Calculated properties

| formula | space group | case | functional | remark | isotropic ¹¹B hyperfine coupling a [MHz] | axial ¹¹B hyperfine coupling b (A∥ = a + 2b) [MHz] | quadrupole coupling eQVzz/h of ¹¹B [MHz] | net spin on the atom (in its Voronoi cell) [electrons] |
|---|---|---|---|---|---|---|---|---|
| h-BN | No. 194 | Si_B-O_N complex, at the measured lattice, charge -1, spin 1/2, about C1 symmetry, nucleus: B with 3 N at 1.43 to 1.47 Å, 2.87 Å from the atom with the most spin | DD-PBE0 on HSE06 geometries | this charge is never the stable one | 7.42 | 0.78 | 3.66 | 0.005 |